{"formula": "CsRb2V2F9", "sg": "P63/mmc", "xc": "PBE+U", "magnetization M [μB per atom]": 0.29}